Computed values

At the hybrid DFT (HSE06) level, the (O(N) + Mn(Ga)) complex in GaN (gallium(III) nitride) (charge 0, spin 5/2, about Cs symmetry, nucleus: N with 3 Ga at 1.90 to 1.92 Å and 1 Mn at 2.05 Å, 2.05 Å from the atom with the most spin, mean of 3 alike) shows an a_iso(¹⁴N) of 0.86 MHz, a ¹⁴N dipolar HFCC A_dip (A∥ = A_iso + 2A_dip) of 0.32 MHz, a ¹⁴N quadrupole coupling constant e²qQ/h of -1.42 MHz, an electric field gradient asymmetry parameter of 0.06, an atomic spin population (Voronoi partitioning) of 0.063 electrons and a s contribution to the site's PAW-sphere spin magnetisation of 0.001 electrons.

According to RPBE, a perfect crystal of C11b MoSi2 (pulled normal to (101) at 0 K with the lateral lattice held and no shear, in its smallest cell, which allows no slip, tension positive) has a σ_nn(ε = 18%) of 37.6 GPa, a σ_nn(ε = 21%) of 38.4 GPa, a σ_nn(ε = 22.5%) of 38.4 GPa, a σ_nn(ε = 23.25%) of 38.4 GPa, a σ_nn(ε = 24%) of 38.3 GPa and a σ_nn(ε = 27%) of 37.7 GPa.

According to r2SCAN on HSE06 geometries, the (N(O) + Li(Ga)) complex in β-gallium(III) oxide (charge 0, spin 1/2, on the O site with 3 Ga at a mean 1.91 Å and the Ga site with 6 O at a mean 2.00 Å, about C1 symmetry, nucleus: O with 3 Ga at 1.83 to 1.94 Å, 2.83 Å from the atom with the most spin) has a ¹⁷O quadrupolar coupling constant C_Q of 6.59 MHz and an atomic spin population (Voronoi partitioning) of 0.019 electrons.

According to optB88-vdW//rev-vdW-DF2, surface-bound CH₃C on the (100) facet of rhodium (surface cell area 1.16 nm²) has a mean formation energy per adsorbate at 10.3 per nm², against CH₄(g) and H₂(g) of 1.52 eV.

At the LAK on r2SCAN geometries level, Pmc21 MgZnO₂ doped with 1.3×10^21 cm^-3 Ce on Mg sites (6.25% substitution) (ordered alloy, neutral dopants in a periodic supercell, undoped r2SCAN lattice parameters, without SOC) (remark: not checked against measurements) shows a mean energy of the lowest majority-spin Ce f level in the conduction band (above the valence band edge) of 3.25 eV, a bottom of the lowest majority-spin Ce f level in the conduction band (above the valence band edge) of 3.25 eV, a top of the lowest majority-spin Ce f level in the conduction band (above the valence band edge) of 3.25 eV, a filling of the lowest majority-spin Ce f level in the conduction band of 100 % and a share on Ce of the lowest majority-spin Ce f level in the conduction band of 99 %.

According to RPBE on r2SCAN geometries, an Pd atom occupying an Ru site in amorphous Ru₇₂B₂₈ (averaged over sites) (remark: the same calculation in r2SCAN missed its lab check; a learned potential made the glass; some hops differ from the host atom's; sites were chosen for an easy hop of the host's atom) has a vacancy-mechanism activation energy referenced to Ru self-diffusion, ΔE_m − E_b with E_b positive for attraction of -0.65 eV.

According to hybrid DFT (HSE06), Mn on Si's site in Si2N2O (space group Cmc21) (charge +1, spin 1, about C1 symmetry, nucleus: Si with 1 O at 1.61 Å and 3 N at 1.71 to 1.77 Å, 3.07 Å from the atom with the most spin, mean of 2 alike) (remark: the isotropic part lacks core polarization) has a smallest-magnitude principal value of the ²⁹Si hyperfine tensor of -7.05 MHz, a median-magnitude eigenvalue of A(²⁹Si) of -7.19 MHz and a ²⁹Si A-tensor eigenvalue of greatest magnitude of -10.4 MHz.

At the HSE06 ΔSCF level, an N atom (bonded to 4 Ga at 1.94 to 2.06 Å; 2.3 Å from the defect's centre; 1.4 Å into the GaN from the interface at the Ga face (0001) of GaN) at interstitial H (charge -1; 2.7 Å into the GaN from the interface at the Ga face (0001) of GaN) in a stack of GaN(0001)–Al₂O₃ interface structure (remark: atoms' shifts narrowly missed their lab check; one small model of the interface; the glass has partly ordered) shows a N 1s binding energy minus its average over interior sites of the GaN without the defect of -0.50 eV.

At the rev-vdW-DF2 level, C₂H₅ on Ru(0001) at an initial Cp coverage of 1.9 nm⁻² (surface cell area 1.59 nm²) shows a sum of net atomic Bader charges over the adsorbate of -0.32 e, a ΔΦ_ads of -0.18 eV and an ω_max of the adsorbate (harmonic) of 3020 1/cm.

According to DFT (r2SCAN), Cl on Sc sites at the coincidence-matched interface of Si-terminated 3C-SiC(111) with Al₃Sc(111) (areal solute density 1/1.16 nm⁻², commensurate 4:13 surface cells, θ = 13.9°, ε(SiC) = 4.1%, 4.1%) (remark: not checked against measurements; an idealized interface, with no sites tried inside the SiC) has a lowest segregation energy, referenced to a substitutional site in bulk Al₃Sc (negative values favour segregation) of -2.48 eV.

According to HISS, an In vacancy near the interface of HfO2 on In-terminated InAs(001) (3.5 Å into the InAs from interface 2, the lower cation-terminated (001) face of InAs against HfO2, at a site bonded to 4 As, Fermi level at the VBM of InAs, against tetragonal In) (remark: one site in one model; a nearby site is lower; a lower state of another sort isn't counted; a hybrid's energy for a metal is a doubtful reference; not checked against measurements) has an E_form(q = -3) of 5.53 eV.

At the HSE06 ΔSCF on r2SCAN geometries level, an In atom (with a share of the trapped electrons; neighbours O at 2.17, 2.20 and 2.42 Å; nearest metal Ga at 3.08 Å; 2.93 Å from the defect) at interstitial H (charge -1; as a hydroxyl; nearest metals In at 2.6 Å, In at 2.6 Å, Zn at 2.8 Å, In at 2.9 Å and Zn at 3.1 Å) in a-In–Ga–Zn–O with cation ratio In:Ga:Zn = 2:1:2 (remark: not checked against measurements; a learned potential made the glass; it may ionize in a larger cell; metals trap two of the electrons, and in HSE06 such forms are almost never as stable as charge +1; without the cell's charged background, about 0.2 eV higher per unit of positive charge) shows an In 3d XPS binding energy shift vs. the mean over In atoms in the defect-free film of -0.81 eV.

At the r2SCAN with a full core hole level, an O atom (neighbours Ga at 1.84 Å (which has 4 O), Ga at 1.85 Å (4 O), Zn at 1.93 Å (4 O); 3.76 Å from the defect) at an O vacancy (charge +2; the missing O was bonded to 2 Ga and 1 Zn; nearest metals Ga at 1.9 Å, Zn at 2.0 Å, Ga at 2.7 Å, Ga at 3.3 Å and Zn at 3.4 Å) in a-Ga-Zn-O (cation ratio Ga:Zn = 1:1) (broadened by 1 eV, energy scale aligned to the experimental peak of ZnO) (remark: not checked against measurements; a learned potential made the glass) shows a cross section at the 1st of 3 maxima in the O K-edge NEXAFS spectrum of 1.32 Mb, an O K-edge absorption cross section at the 2nd of 3 peaks of 0.40 Mb and an oxygen K-edge X-ray absorption cross section at peak 3 of 3 of 0.40 Mb.

At the HSE06-D3(BJ)//r2SCAN+rVV10 level, the ligand transfer Cl* + Zn(C2H5)2 → C2H5* + ZnCl(C2H5), which hands C2H5 to a top Cu atom (originally bonded to 3 Cl) on CuCl(110) (1.60 nm² cell) (remark: r2SCAN+rVV10 missed its lab check on barriers; other bonds change too; the product has a lower form; the saddle may be that of another motion; the whole slab distorted, so it may not be the real surface) shows an E_a,overall (largest rise from any state to a later one, incl. desorption) of 1.99 eV.

At the r2SCAN+rVV10 level, Nb adatom on free-standing single-layer hexagonal BN with an SW defect (at its adsorption site for approach from above, sheet supercell of 72 atoms) (remark: the atom heals the defect) shows a HOMO energy referenced to vacuum at the atom-bearing face of -3.58 eV and an ε_LUMO relative to E_vac on the atom's side of -2.70 eV.

According to r2SCAN+rVV10, an Al atom (in C2H6Al; bonded to 2 C, and to 3 Pd of the surface) of the adsorbed product of the step AlMe3 → AlMe2* + Me* on adsorbate-free Pd (111) facet (adsorption density 0.95 nm⁻²) (remark: the product may have lower forms) has a smallest bonded Al–C distance of 1.95 Å, a maximum Al–C bond length of 2.33 Å, a shortest Al(adsorbate)–Pd(surface) bond length of 2.38 Å, a longest Al–Pd(surf) bond length of 2.48 Å and a height above the topmost non-hydrogen atom of the adsorbate-free surface of 1.8 Å.

At the RPBE-D3//r2SCAN+rVV10 level, SF₆ adsorbate on the (110) face of fluorinated rutile SnO₂, 4.7 terminal F/nm² and 4.7 bridging F/nm² (coverage 0.78 × 10¹⁴ cm⁻², molecular state) (remark: not checked against measurements; depends on the slab's thickness) shows an E_slab+ads − E_slab − E_ads,free of -0.17 eV.

According to r2SCAN on r2SCAN+rVV10 geometries, a surface N atom (bonded to 3 Si, and to Hf of the adsorbate; 0.3 Å above the adsorbate-free surface's top heavy atom) beside intact adsorbed Hf(NMe2)4 on bare β-Si3N4(10-10) (coverage 0.76 per nm²) (remark: at best metastable, as a reacted form is lower; a bond of the surface opens) has a ground-state Bader charge of N of -2.28 e and a q_Bader(N) with the core hole (hole charge included) of -1.71 e.

According to harmonic transition-state theory on rev-vdW-DF2, the reaction Al(CH3)(Cp)* → Al(Cp)* + CH3* on Al/Co-terminated CoAl(110) (remark: this method missed its lab check on barriers; an adsorbate's ring lies on the surface, and has nearly left its metal) has a log10 of the forward rate constant in s⁻¹ at 200 °C of 1.1, a log10 of the forward rate constant in s⁻¹ at 300 °C of 2.9 and a log10 of the forward rate constant in s⁻¹ at 400 °C of 4.2.

According to hybrid DFT (HSE06), the (N(O) + N(O)) complex in HfO₂ (hafnia) (space group Pca2₁, #29) (charge +3, spin 1/2, on the O site with 3 Hf at a mean 2.10 Å and the O site with 4 Hf at a mean 2.18 Å, about C1 symmetry, nucleus: N with 1 N at 1.17 Å and 3 Hf at 2.24 to 2.70 Å, part of the defect and with the most spin) (remark: the electron may be partly the host's own) has an a_iso(¹⁴N) of 9.64 MHz, a ¹⁴N dipolar HFCC A_dip (A∥ = A_iso + 2A_dip) of 25.5 MHz, a ¹⁴N quadrupole coupling constant e²qQ/h of 3.64 MHz, an electric field gradient asymmetry parameter of 0.36, an atomic spin population (Voronoi partitioning) of 0.471 electrons and a s contribution to the site's PAW-sphere spin magnetisation of 0.009 electrons.

At the DFT (r2SCAN) level, an O atom (bonded to 4 In; 2.72 Å from the defect) at interstitial H (charge -1; as H on metal; nearest metals Ga at 1.8 Å, In at 1.9 Å, Zn at 3.0 Å, In at 3.4 Å and In at 3.4 Å) in a-In–Ga–Zn–O with cation ratio In:Ga:Zn = 3:1:1 (remark: not checked against measurements; a learned potential made the glass; usually not the lowest form at this charge; without the cell's charged background, about 0.2 eV higher per unit of positive charge; with the core hole its sign may differ) shows an initial-state O 1s core-level binding energy shift relative to the O average in the defect-free film of 0.74 eV and a defect-induced initial-state shift in the O 1s binding energy of the same atom of -0.14 eV.

According to DFT (r2SCAN), a Zn atom (bonded to 4 O; 2.43 Å from the defect) at interstitial H (charge -1; as a hydroxyl; nearest metals Zn at 2.4 Å, Zn at 2.4 Å, Zn at 2.4 Å, Zn at 2.4 Å and In at 2.5 Å) in a-In-Zn-O (cation ratio In:Zn = 1:2) (remark: not checked against measurements; a learned potential made the glass; it may ionize in a larger cell; metals trap two of the electrons, and in HSE06 such forms are almost never as stable as charge +1; without the cell's charged background, about 0.2 eV higher per unit of positive charge; with the core hole its sign may differ) has an initial-state Zn 1s core-level binding energy shift relative to the Zn average in the defect-free film of -0.10 eV and a defect-induced initial-state shift in the Zn 1s binding energy of the same atom of 0.11 eV.

According to DFT (r2SCAN), the (Si(Zr) + Mg(Zr)) complex in monoclinic zirconium dioxide (space group P2₁/c, #14) (minimum-energy configuration at every charge state) (remark: not checked against measurements) has a charge-state -2 relaxation volume, Fermi level pinned to the valence band edge of 3.8 Å^3, an Ω_rel for q = -2 with E_F at the conduction-band minimum of 3.6 Å^3, a strain derivative of the defect formation energy, dE_f/dε, for biaxial tension in the (001) plane, q = -2, E_F at the VBM of 113 meV/% and a strain coefficient of the formation energy for uniaxial stress along [100], tension positive, charge state q = -2, E_F = VBM of -48 meV/%.

At the DFT (r2SCAN) level, cubic In₂O₃ (space group Ia-3) in which I replaces 2.08% of the O atoms (9.5×10²⁰ cm⁻³) (regularly spaced neutral dopants, constrained to the pristine r2SCAN cell, no SO coupling) (remark: not checked against measurements) shows a theoretical band center of the lowest impurity band in the band gap, measured from the valence band maximum of 0.14 eV, a theoretical lower band edge of the lowest impurity band inside the band gap above the valence-band top of 0.10 eV, a theoretical upper edge of the lowest in-gap impurity band above the VBM of 0.18 eV, a filling fraction of the lowest-lying in-gap impurity band of 100 %, a localization on I of the lowest impurity band in the gap of 20 % and an I neighbor projection of the lowest in-gap impurity band of 4 %.